When an In atom (bonded to 5 O; to 6 O without the defect; 2.35 Å from the defect) at an O vacancy (charge +2; the missing O was bonded to 2 In and 1 Zn; nearest metals Zn at 2.2 Å, In at 2.3 Å, In at 2.7 Å, Zn at 3.2 Å and In at 3.3 Å) in amorphous 5:1:3 indium-gallium-zinc oxide is calculated with LAK on r2SCAN geometries (remark: such values missed their lab check, which had only other elements; a learned potential made the glass), the ¹¹⁵In NMR quadrupolar coupling parameter C_Q is 222 MHz. We ran LAK on r2SCAN geometries on an In atom (bonded to 5 O; to 6 O without the defect; 2.64 Å from the defect) at interstitial H (charge -1; as H on metal; nearest metals Ga at 1.5 Å, Zn at 2.5 Å, In at 2.6 Å, Zn at 2.9 Å and In at 3.3 Å) in InGaZnO4 (amorphous, quench rate = 270 K/ps) (remark: such values missed their lab check, which had only other elements; a learned potential made the glass; usually not the lowest form at this charge) and found that its ¹¹⁵In NMR quadrupolar coupling parameter C_Q is 269 MHz. When an In atom (with a share of the trapped electrons; neighbours O at 2.14, 2.27, 2.34 and 2.42 Å; nearest metal Zn at 2.84 Å; 1.57 Å from the defect) at an O vacancy holding one H (charge -1; as H on metal; the missing O was bonded to 2 In and 2 Zn; nearest metals In at 1.6 Å, In at 1.9 Å, In at 2.5 Å, Zn at 2.5 Å and Zn at 2.8 Å) in amorphous 5:1:6 indium-gallium-zinc oxide is calculated with LAK on r2SCAN geometries (remark: such values missed their lab check, which had only other elements; a learned potential made the glass; it may ionize in a larger cell; metals trap two of the electrons, and in HSE06 such forms are almost never as stable as charge +1; includes a lasting rearrangement of the glass), the ¹¹⁵In NMR quadrupolar coupling parameter C_Q is -230 MHz and the EFG asymmetry parameter η is 0.73. We ran LAK on r2SCAN geometries on an In atom (bonded to 5 O; to 6 O without the defect; 2.45 Å from the defect) at an O vacancy (charge 0; the missing O was bonded to 3 In; nearest metals In at 1.9 Å, In at 2.5 Å, In at 2.5 Å, In at 3.1 Å and In at 3.3 Å) in amorphous ternary oxide containing indium and zinc in a mole ratio of 5 to 1 (remark: such values missed their lab check, which had only other elements; a learned potential made the glass; it may ionize in a larger cell) and found that its ¹¹⁵In NMR quadrupolar coupling parameter C_Q is -228 MHz. We ran LAK on r2SCAN geometries on an In atom (bonded to 5 O; 3.68 Å from the defect) at interstitial H (charge -1; as a hydroxyl; nearest metals Ga at 2.4 Å, Zn at 2.5 Å, In at 2.6 Å, Zn at 2.7 Å and Ga at 3.1 Å) in amorphous 2:1:1 indium-gallium-zinc oxide (remark: such values missed their lab check, which had only other elements; a learned potential made the glass; metals trap two of the electrons, and in HSE06 such forms are almost never as stable as charge +1; includes a lasting rearrangement of the glass) and found that its ¹¹⁵In NMR quadrupolar coupling parameter C_Q is -209 MHz. We ran HSE06 on r2SCAN geometries on an In atom (bonded to 6 O; 3.60 Å from the defect) at an O vacancy (charge +2; the missing O was bonded to 2 In and 2 Zn; nearest metals Zn at 2.2 Å, In at 2.4 Å, In at 2.5 Å, Zn at 2.7 Å and Ga at 3.4 Å) in amorphous 3:1:1 indium-gallium-zinc oxide (remark: such values missed their lab check, which had only other elements; a learned potential made the glass) and found that its ¹¹⁵In NMR quadrupolar coupling parameter C_Q is -120 MHz. We ran LAK on r2SCAN geometries on an In atom (neighbours O at 2.06, 2.18, 2.21, 2.34 and 2.52 Å; H at 1.76 Å; nearest metal Ga at 3.25 Å; 1.76 Å from the defect) at interstitial H (charge -1; as H on metal; nearest metals In at 1.8 Å, In at 2.2 Å, Ga at 2.3 Å, In at 2.6 Å and Ga at 3.5 Å) in amorphous ternary oxide containing indium and gallium in a mole ratio of 2 to 1 (remark: such values missed their lab check, which had only other elements; a learned potential made the glass; usually not the lowest form at this charge; the sign means little, as η is near 1) and found that its ¹¹⁵In NMR quadrupolar coupling parameter C_Q is -386 MHz and its EFG asymmetry parameter η is 0.96. We ran LAK on r2SCAN geometries on an In atom (bonded to 5 O; 3.83 Å from the defect) at an O vacancy (charge 0; the missing O was bonded to 3 In; nearest metals In at 1.7 Å, In at 2.0 Å, In at 2.6 Å, In at 3.8 Å and In at 3.8 Å) in amorphous In2O3 (remark: such values missed their lab check, which had only other elements; a learned potential made the glass; it may ionize in a larger cell) and found that its ¹¹⁵In NMR quadrupolar coupling parameter C_Q is 208 MHz.